First-principles data

Formula; Space group; Method; Density [g/cm³]; Energy above competing phases [meV/atom]; Cohesive energy [eV/atom]; States at Fermi level [per eV per atom]
Pt5AgP; P4/mmm; r2SCAN meta-GGA; 17.04; 22; 5.17; 0.72